First-principles data

[MP2 (PySCF)] In(CH3) insertion into Cl2HSi-SnH3: insertion barrier relative to separated reactants = 66.31 kJ mol⁻¹, ΔrE = -69.23 kJ mol⁻¹, S–T gap of the attacking species = 200.55 kJ mol⁻¹
[r2SCAN (VASP, relaxed)] P_Si at the a-Zr0.50Si0.50/Si contact (sample 2, plane 2, site 2, neighbours: 1 Zr, 4 Si): segregation energy relative to the bulk = -0.538 eV, change in n-type Schottky barrier height = -0.175 eV, dopant-induced volume change ΔV = -3.03 Å³
[r2SCAN (VASP)] atomic oxygen on the V monolayer supported on Ru(0001) at a strain of -3%: O adsorption energy at 1/4 ML coverage = -5.98 eV, differential adsorption energy of oxygen on going from 1/4 to 1/2 monolayer = -4.93 eV, oxygen adsorption energy for the coverage step from 1/2 to 1 ML = -3.80 eV, out-of-plane O vibration frequency at 1/4 monolayer = 531 cm^-1
[PET-MAD (a learned potential)] boron migrating through the Si⁰-Si³⁺-O linkage (entry 1, Si-Si distance 2.34 Å, Si-O-Si bond angle 115°) in model E of the SiO2/Si(110) interface with total charge +1 and -3.0% applied strain: energy change ΔE of the diffusion jump = -0.211 eV, migration energy = 1.20 eV